We ran AM05 on monoclinic aluminum orthoniobate in C2/m (+0.8% axial strain in the [010] direction) (remark: doubtful) and found that its hole effective mass (harmonic mean over directions) is 2.886 m_e.